HISS run on an O vacancy with 2 N in place of 2 O beside it near the interface of amorphous HfO2 on amorphous In2O3, 0.0 Å into the amorphous HfO2 from interface 1 (remark: one site in one model; the defect moves or rebonds away from this site; includes a wider rearrangement of the stack; an unsure charge correction; the same calculation in HSE06 missed its lab check) finished: thermodynamic transition level ε(+4/+3) relative to the valence band maximum of amorphous In2O3 = 2.10 eV